* wurtzite AlN (P63mc), Be on Al's site next to Be on Al's site, charge -1, spin 1/2, about Cs symmetry, nucleus: Be with 3 N at 1.71 to 1.73 Å, part of the defect, 2.6 Å from the atom with the most spin: r2SCAN on HSE06 geometries isotropic hyperfine coupling constant for ⁹Be 2.21 MHz, ⁹Be dipolar HFC constant A<sub>dip</sub> (A∥ = A<sub>iso</sub> + 2A_dip) -0.61 MHz, e²qQ/h (⁹Be) 1.93 MHz, net unpaired spin inside the atomic Voronoi polyhedron 0.010 electrons